Calculated properties

Crystal, Space group, Case, observed, Theory, Remark, Result
Ni2PAsS2, P21, +2% biaxial strain in the (001) plane, -, PBE, -, maximum first-shell bond length around arsenic 2.426 Å; perpendicular strain ε⊥ along the (001) normal -1.160 %
yttrium aluminum oxide YAlO₃, "R3̄, No. 148", -, -, PBE, doubtful, effective mass of electrons 2.13 m0
MoSTe, "P3m1, No. 156", ε_biax = +1% in the (0001) plane, -, PBE+D3(BJ), -, a 3.353 Å; lattice parameter c 25.62 Å; D_calc 6.807 g/cc; average nearest-neighbor distance 2.545 Å; smallest first-neighbour distance of sulfur 2.421 Å; maximum first-shell bond length around sulfur 2.447 Å
HfTi3Se8, Cmmm, -, -, PBEsol, -, largest local magnetic moment (spin contribution) 0.400 μB
sodium tantalum sulfide Na₃TaS₄, "I4̄3m, No. 217", -, -, PBEsol, -, cell volume per atom 22.2 Å³/atom
Ni₃Pt₃Ge₂Si, "Pm, No. 6", ε_biax = -4.5% in the (001) plane, -, PET-OMat-S (machine-learned potential), -, cell volume per atom 13.4 Å³/atom
CaCdO2, P4/mmm, +3.6% biaxial strain in the (001) plane, -, PBE, -, perpendicular strain ε⊥ along the (001) normal -2.450 %
tungsten molybdenum nitride WMo₇N₈, "Cm, No. 8", under an applied pressure of 3 GPa, -, r2SCAN, -, average DOS within approximately ±0.4 eV of the Fermi level 0.376 states/eV per atom
NdCd, Pm-3m, -1% biaxial strain in the (110) plane, -, PBEsol, -, D_calc 7.847 g/cc; average nearest-neighbor distance 3.262 Å; smallest first-neighbour distance of cadmium 3.262 Å; maximum first-shell bond length around cadmium 3.297 Å; perpendicular strain ε⊥ along the (110) normal 0.575 %
Al3GaN4, P3m1, at 4.5 GPa, -, PBE, -, change in cell volume -2.252 %
Cd4SSe2Te, P3m1, P3m1 order with 30% unlike pairs, -, Stillinger-Weber (force field), -, cell volume per atom 28.4 Å³/atom
ZnSiN₂, "P3m1, No. 156", ε_biax = +1.2% in the (0001) plane, -, LDA, -, theoretical band-gap energy 1.01 eV
Ge₃Si₂C, "Cm, No. 8", shear strain of +4.5% between the [001] and [010] directions, -, PET-OMAD-S (machine-learned potential), "doubtful: the cells may differ in a second way, such as a distortion that only some of them made, so their differences needn't come from the stated change", ΔE vs. the undeformed cell 4.875 meV atom⁻¹
WSi₃O₈, "C2, No. 5", -, -, r2SCAN, doubtful: it includes the strain energy of another functional's geometry, formation energy per atom -2.55 eV per atom
lithium silver indium telluride LiAgIn₂Te₄, "I4̄, No. 82", -, -, PET-OMat-S (machine-learned potential), -, cell volume per atom 34.6 Å³/atom
scandium tantalum lead germanide ScTaPb₂Ge₂, "C2, No. 5", ε_biax = +4.5% in the (100) plane, -, PBE, -, average DOS within approximately ±0.2 eV of the Fermi level 0.488 states/eV per atom; ΔE vs. the undeformed cell 38.53 meV atom⁻¹; ⟨σ∥⟩ (tension positive) 5.816 GPa
potassium lithium tantalum oxide KLiTa₂O₆, "R32, No. 155", -, -, HSE06@PBE, -, theoretical Eg^dir 4.379 eV
sodium tin phosphide NaSnP, "P6₃mc, No. 186", -, -, GW (G0W0 from PBE), -, theoretical Eg^dir 1.499 eV
alpha-NiS, P63/mmc, -1% uniaxial strain along [1-100], -, PBEsol, -, average DOS within approximately ±0.2 eV of the Fermi level 0.615 states/eV per atom; ΔE vs. the undeformed cell 0.323 meV atom⁻¹; uniaxial normal stress (compression negative) -0.835 GPa
Re₄S₃Se₂Te₃, "P3m1, No. 156", -, -, rSCAN, doubtful: it includes the strain energy of another functional's geometry, formation energy per atom -0.06 eV per atom
Pt-Au compound Pt₃Au₅, "P4mm, No. 99", lattice parameters set to Ni₃Au₅ values, -, PBE, -, average nearest-neighbor distance 2.721 Å; average distance from the Pt site to the atoms in its nearest-neighbour shell 2.818 Å
hexagonal GaInO₃, -, "ε_[0001] = -1.5%, uniaxial", -, r²SCAN+rVV10, -, effective mass of electrons 0.22 m0
MgS3, P-421m, -, -, SCAN, -, direction-averaged hole mass mh (harmonic mean) 0.722 m0
GeSi₇C₈, "R3m, No. 160", -, -, SevenNet-l3i5 (machine-learned potential), -, "c44 107.1 GPa; Poisson's ratio from the Hill-averaged bulk and shear moduli 0.247; empirical Vickers hardness estimate 18.86 GPa; speed of sound (longitudinal, polycrystalline) 10.25 km/s; aggregate shear-wave velocity VS 5.943 km/s; ΘD (elastic) 890.5 K"
niobium chromium silicide Nb₂CrSi₆, "C222, No. 21", -, -, PBEsol, -, formation energy per atom -0.54 eV per atom
Heusler Pd₂MnSb, -, "uniaxial [001] strain of +1.6%, laterally clamped", "unstrained Pd2MnSb (L2_1 Heusler, Fm-3m): saturation moment per atom = 1.1 μB", PBEsol, -, net magnetization 1.07 μ_B/atom
Ga₂In₂Se₃Te, "P3m1, No. 156", -, -, PBE+D3(BJ), -, formation energy per atom -0.41 eV per atom
B33 NiZr, -, -, -, LDA, -, average DOS within approximately ±0.2 eV of the Fermi level 0.676 states/eV per atom; Fermi velocity averaged over the Fermi surface 3.138 10⁵ m/s
ReTi₃S₅Se₃, "P3m1, No. 156", lattice parameters set to Mo₃ReS₅Se₃ values, -, PBE+D3(BJ), -, average nearest-neighbor distance 2.432 Å; avg. NN distance at the Ti site (6 neighbors) 2.457 Å
indium gallium aluminum nitride InGa₄AlN₆, "Cm, No. 8", -, -, PBEsol, -, cell volume per atom 11.8 Å³/atom
Au-Al compound AuAl, "Fd3̄m, No. 227", -, -, revPBE, -, cell volume per atom 18.0 Å³/atom
indium aluminum nitride InAlN₂, "Cm, No. 8", "ε_[010] = +1.2%, uniaxial", -, PET-OMAD-S+D3(BJ) (machine-learned potential), -, cell volume per atom 12.7 Å³/atom